Ni at the symmetric Σ9 (221)[1-10] tilt GB in Cu (fcc), substituting for Cu, 1.3 solute atoms per nm² | r2SCAN (remark: the solute's site lies off the boundary plane) | minimum Ni-Cu distance: 2.44 Å | Bader partial charge on the Ni solute: -0.08 e | additional expansion perpendicular to the boundary plane vs. the clean boundary: 0.00 Å